Calculated properties

Task: estimate the r²SCAN result for LaCu$_{2}$Al$_{10}$ (Fmmm).
Answer: intensity reflection coefficient at 450 nm 74 %, intensity reflection coefficient at 550 nm 76 %, intensity reflection coefficient at 633 nm 77 % and intensity reflection coefficient at 650 nm 77 %

Task: estimate the r2SCAN+rVV10 result for Hf2Te3 (R-3).
Answer: mean Bader effective charge Q$_{B}$ of Hf 1.57 e and mean Bader effective charge Q$_{B}$ of Te -1.05 e

Q: What does r²SCAN give for GdNi (Cmcm)?
A: The unscreened Drude plasma frequency ħω_p is 4.22 eV, the minimum unscreened ħω_p over polarizations is 3.35 eV, the energy of the lowest-lying plasmon is 12.74 eV, the −ε$_{1}$/ε$_{2}$ at 633 nm is 0.13, the α$_{s}$ (opaque sample) is 41 % and the visible light transmittance of a 10 nm film is 25 %.

Task: estimate the r²SCAN result for CoIr (Pmmn).
Answer: V/N 13 Å3/atom